With rev-vdW-DF2, we obtain for an ordered monolayer of the sulfonic acid C6H6O3S (R-SO3H → RSO3* + ½ H2, R = phenyl) on uncoated NiAl(110) substrate (3.46 × 10¹⁴ molecules/cm², 2 per cell) an average number of bonds to the surface of 2 per molecule and an average distance from the adsorbate's O to the surface Al atoms it is bonded to of 1.92 angstrom.